Calculated properties

Ba3HfPb2O9 (P4/mmm), at 3 GPa / PET-OMat-S (machine-learned potential) / average volume per atom 15.5 Å^3/atom
CaCu2O4 (I41/a) / GGA-PBEsol / average volume per atom 10.9 Å^3/atom
NbTi<sub>4</sub>N<sub>5</sub> (#166) / GGA-PBE (remark: doubtful: it includes the strain energy of another functional's geometry) / ΔH<sub>f</sub> -1.64 eV per atom
Fe2PtCo (Pmmm), on the lattice of Fe2PtPd / GGA-PBE / DOS within ~0.2 eV of E<sub>F</sub> 1.134 states/eV per atom / Fermi velocity averaged over the Fermi surface 2.813 10⁵ m/s / near-E<sub>F</sub> spin polarization -70.93 % / maximum atom-resolved spin moment 2.867 μB
LiNbO<sub>3</sub> (lithium niobate) (#62) / DFT-LDA (remark: doubtful: it includes the strain energy of another functional's geometry) / energy difference ΔE with respect to the Pm-3m phase -161.2 meV/atom
BaPbSn2O6 (P4/mmm) / GGA-PBEsol (remark: doubtful: it includes the strain energy of another functional's geometry) / ΔH<sub>f</sub> -1.86 eV per atom
Ge2SiN4 (Cc), -3% uniaxial strain along [010] / GGA-PBEsol (remark: doubtful) / hole effective mass (harmonic mean over directions) 1.309 m0
Li2MgCr3O8 (R-3m) / PBE+U / magnetization M 0.43 μB/atom
WTaHfC (#187) / LAK (remark: doubtful: it includes the strain energy of another functional's geometry) / ΔH<sub>f</sub> -0.19 eV per atom
MgTi (#123) / DFT-LDA (remark: doubtful) / average volume per atom 17.8 Å^3/atom
ordered Hf<sub>0.25</sub>Ti<sub>0.75</sub>O<sub>2</sub> (#12) / GGA-PBEsol / calculated E<sub>gap</sub> 1.94 eV
10H-ZnS (P63mc) / r²SCAN / conduction-band effective mass 0.20 m0; vs experiment: ZnS (phase not stated): electron mass 0.28 m_e (at Γ)
SnMgH<sub>3</sub> (#63), at 2 GPa / GGA-PBEsol / average volume per atom 11.5 Å^3/atom
LuTaO4 (P-4m2), on the lattice of ScTaO4 / GGA-PBEsol / nearest-neighbor distance averaged over all atoms 2.060 Å / average nearest-neighbor distance at the 4-coordinate Lu site 2.113 Å
Pb2ZrSnO6 (P4/mmm), at 4 GPa / r²SCAN / a-axis lattice constant 4.103 Å / length of lattice vector c 8.138 Å / density 8.729 g/cm³ / nearest-neighbor distance averaged over all atoms 2.200 Å / shortest Pb–neighbor distance in the first coordination shell 2.866 Å / longest Pb bond length in the first coordination shell 2.913 Å
NbRuSr<sub>2</sub>O<sub>6</sub> (#87) / PBEsol+D3(BJ)-ATM / DOS within ~0.2 eV of E<sub>F</sub> 0.331 states/eV per atom / near-E<sub>F</sub> spin polarization -71.11 % / maximum atom-resolved spin moment 0.568 μB
Ti<sub>4</sub>CN<sub>3</sub> (#12) / MACE-MPA-0 (machine-learned potential) / Voigt–Reuss–Hill shear modulus 192.9 GPa / Young's modulus (Voigt–Reuss–Hill average) 467.8 GPa
Sn<sub>3</sub>ZrO<sub>8</sub> (#42), at 3 GPa / MACE-MPA-0 (machine-learned potential) / average volume per atom 29.3 Å^3/atom
TiPt (Pm-3m), on the lattice of TiFe / GGA-PBE / DOS within ~0.2 eV of E<sub>F</sub> 1.215 states/eV per atom
MoZrTe<sub>4</sub> (#10) / MACE-MPA-0 (machine-learned potential) (remark: doubtful: it includes the strain energy of another functional's geometry) / ΔH<sub>f</sub> -0.50 eV per atom
CuNi<sub>5</sub>Sb<sub>2</sub> (#38) / MACE-MPA-0 (machine-learned potential) (remark: without LO-TO splitting) / maximum zone-center phonon frequency (no LO-TO splitting) 214 1/cm
MoTiC (#156), +2.4% biaxial strain parallel to (10-10) / GGA-PBE (remark: doubtful: the cells may differ in a second way, such as a distortion that only some of them made, so their differences needn't come from the stated change) / average volume per atom 12.9 Å^3/atom
Si<sub>2</sub>P<sub>2</sub>O (#36), +2% biaxial strain parallel to (001) / TPSS / conduction-band effective mass 0.48 m0
ordered AlP<sub>0.4</sub>As<sub>0.6</sub> (#160) / mBJ / conduction-band effective mass 0.36 m0